Computed values

[PBEsol on r2SCAN geometries] siloxane-terminated bare α-quartz SiO2(0001), one impact of a neutral 50 eV Ar atom, incident along the normal, aimed at a point 0.1 Å from the highest Si atom, on a line that passes 1.57 Å from O at the top and 1.51 Å from O 0.1 Å below the top, slab at 0 K, at the moment of the greatest force on the projectile (remark: not checked against measurements; one trajectory, not a mean): potential energy change ΔE_pot from the resting slab and far-off projectile = 28.97 eV
[r²SCAN] fluorinated monoclinic HfO2(-111) surface with 18.3 F atoms per nm², one impact of a neutral 25 eV Kr atom, incident along the normal, aimed at a point 0.1 Å from the highest Hf atom, on a line that passes 0.54 Å from F 1.8 Å above the top and 0.10 Å from Hf at the top, slab at 0 K, at the moment of the greatest force on the projectile (remark: not checked against measurements; one trajectory, not a mean): potential energy change ΔE_pot from the resting slab and far-off projectile = 6.60 eV
[PBEsol on r2SCAN geometries] adsorbate-free W(100), one impact of a neutral 25 eV He atom, incident along the normal, on a line that passes 0.55 Å from W at the top and 1.49 Å from W 1.5 Å below the top, slab at 0 K, at the moment of the greatest force on the projectile (remark: not checked against measurements; one trajectory, not a mean): potential energy change ΔE_pot from the resting slab and far-off projectile = 18.07 eV
[RPBE on r2SCAN geometries] (2×1)-reconstructed silicon (100) surface with one hydrogen atom bonded to each dimer atom, one impact of a neutral 50 eV Ar atom, incident along the normal, aimed at a point 0.1 Å from the middle of the widest gap between the top atoms, on a line that passes 1.91 Å from Si 1.2 Å below the top and 0.15 Å from Si 2.5 Å below the top, slab at 0 K, at the moment of the greatest force on the projectile (remark: not checked against measurements; one trajectory, not a mean): potential energy change ΔE_pot from the resting slab and far-off projectile = 24.89 eV